Computed values

* KTaI$_{6}$ (potassium tantalum iodide) (C2/m): r²SCAN+D3(BJ) m$_{e}$* 0.81 m_e
* YbPt intermetallic (Pm$\bar{3}$m), ε$_{biax}$ = +2.4% in the (111) plane: PET-OMat-S (machine-learned potential) E(ε) − E(0) 12.60 meV/atom, ⟨σ$_{∥}$⟩ (tension positive) 4.095 GPa